{"compound": "CrVP₂O₈F₂", "space_group": "P-1", "system": "neutral vacancy on the phosphorus sublattice (v_P), 28-atom simulation cell", "method": "r2SCAN", "net spin magnetisation per cell [μB]": 1, "largest atomic spin magnetic moment [μB]": 1.001}
{"compound": "(1 0 0)-oriented AcHO₂ surface", "space_group": "P2₁/m", "system": "8.7 Å thick film", "method": "HSE06", "calculated E_g^dir [eV]": 4.464}
{"compound": "Hf₃ZrC₂S₂", "space_group": "P3m1", "system": "neutral sulfur antisite on the carbon site (S_C) (next to 3 Hf and 3 Zr), 32-atom supercell, elemental reference states", "method": "r2SCAN", "defect formation energy [eV]": 0.84}
{"compound": "titanium sulfide Ti₂S₃", "space_group": "R-3", "system": "ruthenium dopant on a titanium site (Ru_Ti) (site 2 of 3), 1 of 12 replaced", "method": "BLYP", "near-Fermi-level density of states (DOS, window half-width ≈ 0.4 eV) [states/eV per atom]": 0.646}